DFT results

stishovite (SiO2) (P42/mnm), at 6 GPa / GGA-PBE / relative volume variation -2.137 %